amorphous oxide of Ga and Zn in the atomic ratio 1:1, Ga atom (bonded to 5 O at 1.86 to 2.11 Å), quenched structure 7, no defects by HSE06 on r2SCAN geometries (remark: such values missed their lab check; a learned potential made the glass) → quadrupole coupling C_Q of ⁷¹Ga 17.3 MHz
Rh(111)/Ru(0001) (coherent interface, interfacial solute: Al), 0.75 nm² of interface per solute atom, supercell with 1:1 surface cells, rotation angle 0°, in-plane strains in Ru of -0.6% and -0.6% by r2SCAN (remark: not checked against measurements; an idealized interface, with no sites tried inside the Ru) → segregation energy from a substitutional site in bulk Rh (negative if bound) (most stable site) 0.05 eV
amorphous oxide with a metal composition of In:Ga:Zn = 3:2:1, In atom (bonded to 6 O; to 5 O without the defect; 2.72 Å from the defect) at an O vacancy holding two H (charge +2; as one H on metal and a hydroxyl; the missing O was bonded to 2 In and 1 Ga; nearest metals In at 2.0 Å, In at 2.1 Å, Ga at 2.8 Å, Ga at 3.0 Å and Ga at 3.4 Å) by HSE06 on r2SCAN geometries (remark: such values missed their lab check, which had only other elements; a learned potential made the glass; the sign means little, as η is near 1) → quadrupole coupling C_Q of ¹¹⁵In 324 MHz
VN (P-6m2, no. 187), point defect Pt_V by PBEsol on r2SCAN geometries (remark: not checked against measurements) → solution energy (against bulk Pt and bulk V) 6.08 eV
baddeleyite (ZrO2), point defect Ni_Zr, charge -1, spin 1/2, about C1 symmetry, nucleus: O with 2 Zr at 2.01 to 2.09 Å and 1 Ni at 2.18 Å, 2.18 Å from the atom with the most spin by DD-PBE0 on HSE06 geometries → isotropic ¹⁷O hyperfine coupling a -52.1 MHz, axial ¹⁷O hyperfine coupling b (A∥ = a + 2b) -11.8 MHz, quadrupole coupling eQVzz/h of ¹⁷O -2.25 MHz, net spin on the atom (in its Voronoi cell) 0.070 electrons
polar o-HfO2 with 12.5% of the cations replaced by Ti, (001) epitaxial film, +2% biaxial strain, alloy modeled by one Hf28Ti4O64 SQS, polarization reversal of 32 formula units along the lowest path found without constraints by HSE06 on r2SCAN+rVV10 geometries → computed band gap (at the transition state) 4.67 eV
NO adsorbate on the Si/Ti-terminated Ti5Si3(0001) facet by RPBE//rev-vdW-DF2 (remark: the same calculation in rev-vdW-DF2 missed its lab check on binding energies; the program warned about an electronic state) → harmonic free energy of adsorption at 10 Pa (200 °C) -2.44 eV, harmonic free energy of adsorption at 10 Pa (300 °C) -2.18 eV, harmonic free energy of adsorption at 10 Pa (400 °C) -1.93 eV
pyridine adsorbed on α-quartz SiO2(0001) with 9.7 F per nm², adsorbed as the whole molecule, 0.70 per square nanometre by rev-vdW-DF2//r2SCAN+rVV10 (remark: not checked against measurements) → adsorption energy (negative if bound) -0.66 eV
aqueous-phase reaction [Cu(H2O)6]²⁺ + C6H18N4 → [Cu(C6H18N4)(H2O)]²⁺ + 5 H2O, ligand, in any protonation state: triethylenetetramine by r2SCAN-D4/SMD//B3LYP-D4 with no outer waters (remark: the same calculation in ωB97M-V/SMD missed its lab check; the method's mean absolute error on like measurements is 10.1 log units) → log10 of the binding constant at 25 °C 39.4
triply charged cation [Rh(NH3)3(H2O)3]³⁺ in water, octahedral, S = 0 by B3LYP-D4/C-PCM with no outer waters → O-H bond length of the most positive H 0.974 Å, zero-point energy 521.9 kJ/mol, coordination number of Rh 6
amorphous oxide of Ga and Zn in the atomic ratio 1:5, Zn atom (bonded to 4 O; 2.56 Å from the defect) at an O vacancy (charge 0; the missing O was bonded to 1 Ga and 3 Zn; nearest metals Ga at 1.6 Å, Zn at 1.7 Å, Zn at 2.6 Å, Zn at 2.8 Å and Ga at 3.2 Å) by LAK on r2SCAN geometries (remark: such values missed their lab check; a learned potential made the glass) → quadrupole coupling C_Q of ⁶⁷Zn 35.4 MHz
the gas-phase abstraction GeH4 + O → GeH3 + OH by transition-state theory with Eckart tunneling on CCSD(T)//ωB97X-D3(BJ) (remark: this method's rates of abstraction were about tenfold off measurements; its basis overbinds saddles with such heavy atoms, so the barrier is probably too low) → log10 of the rate constant in cm³ molecule⁻¹ s⁻¹ (100 °C, high-pressure limit) -12.5, log10 of the rate constant in cm³ molecule⁻¹ s⁻¹ (200 °C, high-pressure limit) -12.0, log10 of the rate constant in cm³ molecule⁻¹ s⁻¹ (300 °C, high-pressure limit) -11.7, log10 of the rate constant in cm³ molecule⁻¹ s⁻¹ (400 °C, high-pressure limit) -11.4
BAs (F-43m, no. 216), P substituting for B at the B core of a 90° Shockley partial, Burgers vector 1/6⟨112⟩, line along ⟨110⟩, glide plane (111), core structure: glide set, with the double-period reconstruction, one defect per 13.5 Å of line by r2SCAN → distance from P to its nearest atom (at the core, charge +2) 1.98 Å, Löwdin charge of P (at the core, charge +2) 0.32 e, distance of its best site from the core's centre (charge +2) 0.7 Å, excess Voronoi volume of its best site in the clean core (charge +2) -6.4 %
β-Si3N4(0001) with 6.0 NH2 and 6.0 NH per nm², etch step (*N)2(*NH)SiF + HF(g) + H2O(g) → (*N)2SiF2···*NH2 + H2O(g) (HF adding across the Si-N back bond (to *NH), with H2O as the proton's relay; biaxially strained by -4%), 1.38 nm² cell by HSE06-D3(BJ)//r2SCAN+rVV10 with a CCSD(T) cluster correction (remark: not checked against measurements) → co-adsorption energy of both molecules before reaction (negative if bound) -1.33 eV
HfC (Fm-3m, no. 225), Sc diffusing by the vacancy mechanism, on the Hf sublattice, in a pair with one Hf vacancy by r2SCAN → Bader charge of Sc (in the lowest state) 1.70 e, magnetic moment of Sc (in the lowest state) 0 μB, relaxation volume (in the lowest state) 1.4 Å³, shortest Sc-C distance (in the lowest state) 2.21 Å
the reaction SiCl2CH3* → CH3* + SiCl2* on Si-terminated HfSi(210) (axes b < c < a) by RPBE//rev-vdW-DF2 (remark: not checked against measurements) → reaction energy (each species adsorbed separately) 1.12 eV
reaction Pt(CH3)2(CO)2* → Pt(CH3)2(CO)* + CO* on Si-terminated PtSi(011) (axes b < a < c) precovered with 15.8 Si per nm², in-plane cell area 1.58 nm² by RPBE//rev-vdW-DF2 (remark: the surface itself rearranges; the search may have missed a lower arrangement of the layer) → activation barrier from the adsorbed reactant 0.59 eV, energy of the transition state relative to the gas-phase reactant 0.61 eV, energy of the transition state less that on the clean surface, both relative to the gas 0.19 eV
homogeneous gas-phase protolytic reaction between VCl4 and CH3OH producing V(CH3O)Cl3 and HCl by ωB97M-V//ωB97X-D3(BJ) → Eckart tunneling factor at the highest transition state (100 °C) 1.7, Eckart tunneling factor at the highest transition state (200 °C) 1.4, Eckart tunneling factor at the highest transition state (300 °C) 1.3, Eckart tunneling factor at the highest transition state (400 °C) 1.2
clean Ge(001)-(2×1) surface, reaction GeH3SiH3(g) → GeH2SiH3* + H* (dissociative adsorption) at neighbouring atoms of two dimers in one row (bare Ge and bare Ge), A = 2.56 nm² per surface cell by r2SCAN+rVV10 → length of the new Ge-Ge bond in the product 2.43 Å, length of the new H-Ge bond in the product 1.55 Å
NiAl (Pm-3m), Bi on Ni's site by PBEsol on r2SCAN geometries (remark: not checked against measurements; may not be converged with the cell's size) → solution energy (against bulk Bi and bulk Ni) 5.22 eV
reaction C2H6* → 2 CH3* on Al-terminated D023-ZrAl3(110) by rev-vdW-DF2 (remark: this method missed its lab check) → activation barrier from the adsorbed reactant 2.58 eV, energy of the transition state relative to the gas-phase reactant 2.37 eV
amorphous oxide of In and Zn in the atomic ratio 1:1, O atom (bonded to 2 In and 1 Zn; 3.57 Å from the defect) at an O vacancy holding one H (charge +1; as H on metal; the missing O was bonded to 2 In and 2 Zn; nearest metals Zn at 1.9 Å, In at 2.1 Å, In at 2.2 Å, Zn at 2.3 Å and Zn at 3.0 Å) by HSE06 on r2SCAN geometries (remark: such values missed their lab check; a learned potential made the glass) → quadrupole coupling C_Q of ¹⁷O 5.01 MHz
Al7BN8 (Cm, no. 8), point defect Pd_B, ordered alloy by r2SCAN with HSE06 band edges (remark: a charge may not be stable) → highest stable charge 2 e
interstitial carbon near the 4H-SiC(0001)/Al2O3 interface, 1.0 Å into the amorphous Al2O3 from interface 1, the Si face, (0001), of 4H-SiC against Al2O3, bonded to 1 O + 1 Si at charge +2, bonded to 1 Al + 1 H + 1 O + 1 Si at charge -2 by HSE06 (remark: one site in one model; includes a wider rearrangement of the stack; the defect moves or rebonds away from this site; not converged with the cell's size; this method missed its lab check) → effective correlation energy U (charge -1) 0.67 eV
reaction EtCpH* → (EtCp)* + H* on Al/Ru-terminated RuAl(110), EtCpH: 1-ethylcyclopentadiene by harmonic transition-state theory on rev-vdW-DF2 (remark: this method missed its lab check on barriers) → log10 of the forward rate constant in s⁻¹ (200 °C) 9.0, log10 of the forward rate constant in s⁻¹ (300 °C) 9.7, log10 of the forward rate constant in s⁻¹ (400 °C) 10.1, log10 of the backward rate constant in s⁻¹ (300 °C, per site at unit coverages) 5.1, log10 of the reaction probability per collision from the gas (300 °C) 0.0
TiN(111), with a full layer of O in the places of the next N, and H on one O in three, band of the antisymmetric Ti-O stretch of OH bonded to three Ti (2 modes per cell) at the reacting site before the step O-H* + SiMe3(NMe2) → O-SiMe3* + HNMe2, 0.9 nm² cell by rev-vdW-DF2 (remark: an idealized termination) → mean length of the stretching bonds 2.133 Å
H interstitial near where SiO2 meets the (1-100) face of GaN, 0.9 Å into the amorphous SiO2 from interface 2, bonded to 1 O at charge +1, bonded to 1 Si at charge -1, Fermi level at the VBM of GaN, against H2 molecules by HISS (remark: one site in one model; its depth differs with its charge; not checked against measurements) → formation energy (charge -1) 4.18 eV
reaction Al(CH3CH(CH2)CH3)2I* → Al(CH3CH(CH2)CH3)I* + CH3CH(CH2)CH3* on Al/Cu-terminated η2-CuAl(001) (axes b < c < a) by RPBE//rev-vdW-DF2 (remark: no saddle was found on the path) → energy of the proposed path's top above the adsorbed reactant 0.06 eV, energy of the proposed path's top relative to the gas-phase reactant -0.34 eV
amidinate-anion loss channel Pt(OH)(Me-amd) + e⁻ → Pt(OH) + Me-amd⁻ for the isolated molecule, Me-amd: N,N'-dimethylacetamidinato by B2GP-PLYP-D3(BJ)//ωB97X-D3(BJ) (remark: not checked against measurements) → thermochemical threshold energy at 0 K 2.37 eV
TiCl4/SiH3CH3 thermal ALD process for TiSi on Si-terminated TiSi(210) (b < c < a setting), doses: 10 Pa for 2 s then 100 Pa for 10 s, with 5 s purges by a mean-field microkinetic model on optB88-vdW//rev-vdW-DF2 (worse than guessing on published processes) (remark: this model missed its lab check; saturation is unsure, as dense layers rebuild the surface; no growth of TiSi, with solid C favoured; that may be false, as this functional puts deposition too far uphill) → net Si growth per cycle (100 °C) 0.00 atoms/nm², net Ti growth per cycle (100 °C) 0.00 atoms/nm², net Si growth per cycle (200 °C) 0.00 atoms/nm², net Ti growth per cycle (200 °C) 0.00 atoms/nm², net Si growth per cycle (300 °C) 0.00 atoms/nm², net Ti growth per cycle (300 °C) 0.00 atoms/nm²
reactant-side complex (gas-phase protolysis, Ti(OH)Br3 + H2O → Ti(OH)2Br2 + HBr), total electron spin 0 by r2SCAN-D4//ωB97X-D3(BJ) (remark: not checked against measurements) → enthalpy at 298 K relative to the separated reactants -35.8 kJ/mol
the reaction Mo(CH2CHCH2)Cp(CO)2* → MoCp(CO)2* + CH2CHCH2* on Mo(321) precovered with 1.8 (Cp) per nm², 1.67 nm² cell by RPBE//rev-vdW-DF2 (remark: the barrier may be far too high, as the path may not begin at the reactant's lowest pose; the clean surface was searched harder than the layer; DFT didn't follow the whole path; the clean surface's value is doubtful) → energy of the transition state less that on the clean surface, both relative to the gas 0.94 eV